Calculated properties

compound & symmetry & case & method & remark & electron effective mass m* [m0] \\
\hline
Be1 Mg3 Se2 Te2 & Pmm2, #25 & - & r²SCAN & - & 0.25 \\
Lu1 O1 Si1 & R$\bar{3}$m, #166 & - & optB88-vdW & - & 0.73 \\
Mg1 O4 Sn3 & P4mm, #99 & - & r²SCAN+rVV10 & - & 0.48 \\
Br3 K2 Tl1 & Immm, #71 & - & GGA-PBEsol & doubtful & 0.65 \\
hexagonal strontium nickelate & - & uniaxial [1$\bar{1}$00] strain of +3%, laterally clamped & GGA-PBEsol & doubtful & 1.33 \\
lanthanum tantalate (LaTaO$_{4}$) & Cmc2$_{1}$, #36 & - & HLE17 & - & 5.64 \\
UH2O4 & Cmce & +2% biaxial strain in the (100) plane & GGA-PBEsol & doubtful & 3.97 \\
Al2 S5 Se1 Zn3 & R3, #146 & (0001) in-plane biaxial strain of +1% & GGA-PBEsol & - & 0.21 \\
Ga1 In5 Se6 & Cm, #8 & - & optPBE-vdW & - & 0.09 \\
F6 Fr2 Ni1 & Fm$\bar{3}$m, #225 & (001) in-plane biaxial strain of +0.75% & HSE & doubtful & 5.10 \\
gallium phosphate (GaPO$_{4}$) & P6$_{2}$22, #180 & - & TASK & - & 0.53 \\
C4H9N & P21/c & +6.75% shear strain between [100] and [010] & r²SCAN+rVV10 & doubtful: the cell may not be fully relaxed & 1.27 \\